{"formula": "a single Ni adatom on Al(100)", "xc": "r²SCAN+rVV10", "remark": "this method missed its lab check on metal adatoms; one such structure, met by chance", "adsorption energy of the atom from vacuum, after it has incorporated into or reconstructed the surface [eV]": -5.519}